Crystal, Symmetry, System, Functional, Remark, Result
Al2Sr2O5, C2/m, -, DFT-HSE06, -, "⟨dNN⟩ (Al site, 5-fold coordination) 1.859 angstrom"
Mo3SnS7Te, P3m1, -, rVV10, -, formation enthalpy -0.60 eV atom⁻¹
CuZn2GaTe4, I-42m, +1.6% biaxial strain in the (100) plane, AM05, -, calculated VBM–CBM gap 0.59 eV
GeTiO4, Cc, -1% (100) biaxial strain, DFT-PBEsol, -, lowest optical phonon frequency at Γ (imaginary shown as negative) 16.26 1/cm
PtSnGe, F-43m, -, AM05, -, lowest optical phonon frequency at Γ (imaginary shown as negative) 133.7 1/cm
CaBaSi4, P-3m1, -, PET-OMat-S (machine-learned potential), -, lowest optical phonon frequency at Γ (imaginary shown as negative) 100.8 1/cm
AlRuMnW, F-43m, -, DFT (LDA), -, density of states within about 0.2 eV of the Fermi energy 0.304 states/eV per atom; average electron speed at the Fermi level 2.911 10⁵ m/s
solid hydrogen peroxide (HO), -, +2.4% (110) biaxial strain, rVV10, without LO-TO splitting, ω_max(Γ) 3209 1/cm
AgSeF6, Fm-3m, -, DFT-HSE06, -, B0 30 GPa
MoW2VSi8, Cmmm, -, HISS, -, density of states within about 0.4 eV of the Fermi energy 0.196 states/eV per atom
AlGa3As2Sb2, Pmm2, -, DFT-HSE06, -, calculated VBM–CBM gap 0.84 eV
Al2SSe2, C2/m, -, r2SCAN+D3(BJ), -, "lowest optical phonon frequency at Γ (imaginary shown as negative) 37.71 1/cm; κl,avg (300 K) 5.449 W/(m·K); direction-averaged lattice contribution to the thermal conductivity at 300 K with every element isotopically pure 5.536 W/(m·K)"